[DFT-r2SCAN] HfZrO4 in Pc, magnesium incorporated on the hafnium sublattice complexed with nitrogen incorporated on the oxygen sublattice, polar orthorhombic phase, Hf and Zr in alternate (001) planes, charge +2, at a 3-fold site of O, C1 symmetry, local vibrational mode: the 2nd highest of 2, an asymmetric O-N-O stretch (remark: its lab check passed, but had no case like this): harmonic vibrational frequency = 926 cm^-1, localised-mode wavenumber in the harmonic approximation for ¹⁵N rather than ¹⁴N on the defect's N site = 907 cm^-1
[HSE06 ΔSCF on r²SCAN+rVV10 geometries] clean (001) face of HfO2 in the monoclinic phase, surface O atom (bonded to Hf, and to Al of the adsorbate; 0.7 Å above the adsorbate-free surface's top heavy atom) beside reacted AlCl3 (split into AlCl2 (on Hf and O) and Cl (on Hf)), coverage = 0.95/nm2 (remark: its lab check passed, but had no case like this; the surface is metastable, as it has a lower form; other products may be lower): O 1s core ionization energy (relative to the vacuum level of the surface with no adsorbate, calibrated using one experimental peak) = 535.33 eV, XPS chemical shift of O 1s from the substrate component = -0.71 eV
[DFT-PBEsol] interphase-boundary diffusion of Zn along coincidence-matched Cu(111)/N-terminated WC-prototype TaN(0001), coincidence-site match of 4:3 surface cells, θ = 30°, TaN strain -0.6%, -0.6% (remark: the same calculation in r2SCAN missed its lab check; an idealized interface): Q = E_f + Em along [-101] (E_f = 0 if no defect must form) = 0.97 eV, Q = E_f + Em along [1-21] (E_f = 0 if no defect must form) = 0.97 eV, change in diffusion activation energy from bulk to boundary (direction of lowest activation energy) = -1.04 eV, segregation-corrected activation energy difference, Qgb + E_seg − Q_bulk (easiest direction) = -1.08 eV
[r²SCAN+rVV10 with HSE06 band edges] antimonselite (Sb2Se3), rhodium incorporated on the antimony sublattice, Wyckoff 4c, CN = 5 (Se), d_avg = 2.84 Å (remark: less sure for a partly filled d or f shell; a charge may not be stable): (0/4-) CTL above the VBM = 1.16 eV, (0/4-) CTL below the CBM = 0.25 eV
[ωB97M-V//r²SCAN+rVV10] HfF4 (100) surface, ligand transfer F* + BCl3 → Cl* + BFCl2, which hands Cl to a top Hf atom (originally bonded to 6 F; already with 1 Cl in place of as many F), 1.52 nm² surface cell (remark: not checked against measurements): pre-reaction adsorption energy, negative for a bound state = -0.65 eV, E_rxn, isolated reactants to isolated products = -0.15 eV, reaction energy to the adsorbed products, referenced to the separated reactants, excluding desorption = -0.52 eV, E_des of the gaseous product = 0.38 eV
[DFT-r2SCAN] N on O's site with added H near the interface of amorphous Al2O3 on amorphous In3GaZn2O8, 2.4 Å into the amorphous In3GaZn2O8 from interface 1 (remark: one site in one model; includes a wider rearrangement of the stack; not checked against measurements): binding energy with respect to atomic H (positive = exothermic binding), q = +3 → +3 = 3.30 eV, binding energy with respect to atomic H (positive = exothermic binding), q = +2 → +2 = 3.50 eV
[PBEsol on HSE06 geometries] hexagonal GaN, manganese incorporated on the gallium sublattice complexed with tin incorporated on the gallium sublattice, charge +1, spin 2, about C1 symmetry, nucleus: Mn with 4 N at 1.94 to 2.06 Å, part of the defect and with the most spin (remark: transition-metal guests' couplings missed their lab check; the orbital term is left out, and may be large): ⁵⁵Mn isotropic hyperfine coupling constant = -79.5 MHz, ⁵⁵Mn dipolar HFC constant (A∥ − A_iso)/2 = 21.8 MHz
[HSE06-D3(BJ)//r²SCAN+rVV10 with a CCSD(T) cluster correction] Si(100)-(2×1):F with one F on each dimer atom, etch step (*Si)2(*SiF)SiF + F(g) → (*Si)2SiF2 + *SiF• (F• breaking the Si-Si dimer bond), 1.18 nm² surface cell (remark: not checked against measurements): product energy with respect to the separated reactants = -3.90 eV